Computed values

Formula	Space group	Method	Remark	Magnetic moment [μB/atom]
Ruddlesden-Popper Fe2Sr3O6	-	HSE	-	0.00
Er2Fe3Ga	R-3m	r²SCAN	4f moments left out	0.00
Cr2DySi2C	P4/mmm	GGA-PBEsol	4f moments left out; the magnetic order is undecided	0.16
Sc3AsTe3	P21/m	r²SCAN+rVV10	-	0.00
NbCu2KSe4	Ama2	r²SCANh	-	0.00
CuBa2TeO6	I4/mmm	HSE	-	0.00
Ni3La2P4	P-4m2	r²SCAN	-	0.00
Ruddlesden–Popper Sr3V2O7	I4/mmm	r²SCAN	the magnetic order is undecided	0.17